DFT results

## Mo (space group Im-3m), in tension along [221], other stresses relaxed
GGA-PBEsol results
true tensile stress at 1% strain: 2.88 GPa
true tensile stress at 2.5% strain: 6.86 GPa
true tensile stress at 5% strain: 12.7 GPa
true tensile stress at 7.5% strain: 17.5 GPa
true tensile stress at 10% strain: 21.7 GPa
true tensile stress at 12.5% strain: 24.7 GPa

## gas-phase reaction SeH(NEtMe) → SeH(NHMe) + C2H4
transition-state theory on PBE0-D3(BJ) results
remark: not checked against measurements
lg(k∞/s⁻¹) at T = 200 °C: -15.5
lg(k∞/s⁻¹) at T = 300 °C: -10.4
lg(k∞/s⁻¹) at T = 400 °C: -6.8